DFT results

Crystal	Case	Functional	Result
reactant complex of the gas-phase oxidative addition Ir(MeCp) + CH3OH → IrH(CH3O)(MeCp)	triplet electronic state	ωB97X-D3(BJ)	O-H distance (bond that the reaction breaks) 0.96 Å; O-H Mayer bond order (bond that the reaction breaks) 0.95; Ir-O distance (bond that the reaction forms) 2.16 Å; Ir-O Mayer bond order (bond that the reaction forms) 0.31; Ir-H distance (bond that the reaction forms) 2.63 Å; Ir-H Mayer bond order (bond that the reaction forms) 0.00
transition state of the gas-phase oxidative addition CoCp(CO) + CH3OH → CoH(CH3O)Cp(CO)	triplet PES	ωB97X-D3(BJ)	O-H distance (breaking bond) 1.64 Å; O-H Mayer bond order (breaking bond) 0.17; Co-O distance (forming bond) 1.90 Å; Co-O Mayer bond order (forming bond) 0.75; Co-H distance (forming bond) 1.46 Å; Co-H Mayer bond order (forming bond) 0.67
reactant complex of the gas-phase oxidative addition Rh(acac) + H2O → RhH(acac)(OH)	triplet; acac: acetylacetonate	ωB97X-D3(BJ)	O-H distance (bond that the reaction breaks) 0.97 Å; O-H Mayer bond order (bond that the reaction breaks) 0.96; Rh-O distance (bond that the reaction forms) 2.31 Å; Rh-O Mayer bond order (bond that the reaction forms) 0.27; Rh-H distance (bond that the reaction forms) 2.50 Å; Rh-H Mayer bond order (bond that the reaction forms) 0.00
oxidative addition reaction PtCl₂(CO)₂ + H₂O → PtH(OH)Cl₂(CO)₂ in the gas phase	-	ωB97X-D3(BJ)	O-H distance (broken bond, in the product) 2.52 Å; O-H Mayer bond order (broken bond, in the product) 0.00; Pt-O distance (new bond in the product) 1.99 Å; Pt-O Mayer bond order (new bond in the product) 0.80; Pt-H distance (new bond in the product) 1.53 Å; Pt-H Mayer bond order (new bond in the product) 0.84
transition state of the gas-phase oxidative addition Ir(EtCp) + CH3OH → IrH(CH3O)(EtCp)	on the singlet potential energy surface	ωB97X-D3(BJ)	O-H distance (breaking bond) 1.17 Å; O-H Mayer bond order (breaking bond) 0.50; Ir-O distance (forming bond) 2.07 Å; Ir-O Mayer bond order (forming bond) 0.44; Ir-H distance (forming bond) 1.75 Å; Ir-H Mayer bond order (forming bond) 0.51
encounter complex of RhCl(CO) and H₂O en route to the oxidative-addition product RhH(OH)Cl(CO) in the gas phase	triplet electronic state	ωB97X-D3(BJ)	O-H distance (bond that the reaction breaks) 0.98 Å; O-H Mayer bond order (bond that the reaction breaks) 0.94; Rh-O distance (bond that the reaction forms) 2.43 Å; Rh-O Mayer bond order (bond that the reaction forms) 0.21; Rh-H distance (bond that the reaction forms) 2.59 Å; Rh-H Mayer bond order (bond that the reaction forms) 0.00
oxidative addition reaction W(CO)₅ + CH₃OH → WH(CH₃O)(CO)₅ in the gas phase	-	ωB97X-D3(BJ)	O-H distance (broken bond, in the product) 2.58 Å; O-H Mayer bond order (broken bond, in the product) 0.00; W-O distance (new bond in the product) 2.03 Å; W-O Mayer bond order (new bond in the product) 0.79; W-H distance (new bond in the product) 1.77 Å; W-H Mayer bond order (new bond in the product) 0.69
the gas-phase oxidative addition Rh(acac) + CH3OH → RhH(CH3O)(acac)	acac: acetylacetonate	ωB97X-D3(BJ)	O-H distance (broken bond, in the product) 2.61 Å; O-H Mayer bond order (broken bond, in the product) 0.00; Rh-O distance (new bond in the product) 1.98 Å; Rh-O Mayer bond order (new bond in the product) 0.69; Rh-H distance (new bond in the product) 1.49 Å; Rh-H Mayer bond order (new bond in the product) 0.98
transition state of the gas-phase oxidative addition Ru(cymene) + H2O → RuH(cymene)(OH)	singlet path; cymene: p-cymene	ωB97X-D3(BJ)	O-H distance (breaking bond) 1.24 Å; O-H Mayer bond order (breaking bond) 0.45; Ru-O distance (forming bond) 2.10 Å; Ru-O Mayer bond order (forming bond) 0.43; Ru-H distance (forming bond) 1.67 Å; Ru-H Mayer bond order (forming bond) 0.57
gas-phase reaction Si(OCH3)3(CH2CH2CH3) + Si(O)(OSiH3)3 → Si(OCH3)3(CH2CHCH3) + Si(OH)(OSiH3)3	second reactant: a molecular model of a non-bridging oxygen, which is an Si-O radical; surface modeled: silica	ωB97X-D3(BJ)	O-H distance (new bond in the second product) 0.96 Å; O-H Mayer bond order (new bond in the second product) 0.93; Hirshfeld charge on the O at the reaction site in the second product -0.31 e
the gas-phase reaction CH3CH2OH + Si(O)(OSiH3)3 → CH2CH2OH + Si(OH)(OSiH3)3	second reactant: a molecular model of a non-bridging oxygen, which is an Si-O radical; surface modeled: silica	ωB97X-D3(BJ)	O-H distance (new bond in the second product) 0.96 Å; O-H Mayer bond order (new bond in the second product) 0.93; Hirshfeld charge on the O at the reaction site in the second product -0.31 e
gas-phase oxidative addition RhCp(CO) + CH3OH → RhH(CH3O)Cp(CO)	-	ωB97X-D3(BJ)	O-H distance (broken bond, in the product) 2.48 Å; O-H Mayer bond order (broken bond, in the product) 0.00; Rh-O distance (new bond in the product) 1.99 Å; Rh-O Mayer bond order (new bond in the product) 0.72; Rh-H distance (new bond in the product) 1.54 Å; Rh-H Mayer bond order (new bond in the product) 0.87